Calculations on Fm-3m SrCl2(111) on Fm-3m PbS(100), fit 2 with r²SCAN+rVV10 with HSE06 band edges yield a valence band offset ΔE$_v$ (positive if lower in the substrate) of -3.62 eV and a conduction band offset ΔE$_c$ (positive if lower in the substrate) of 2.59 eV.